AlB2 [P6/mmm] by LDA (VWN) => N(E) within ~0.4 eV of E_F 0.125 states/eV per atom
AgAuC2O6 [R32], 2 + 2 superlattice by MS-B86bl => N(E) within ~0.4 eV of E_F 0.494 states/eV per atom
LiCo2Si (lithium cobalt silicide) [Fm-3m] by HSE06 => computed band-gap energy 0.00 eV
Zr4CN2 [I-4m2] by LDA+SOC (remark: doubtful: it includes the strain energy of another functional's geometry) => formation energy -1.52 eV/atom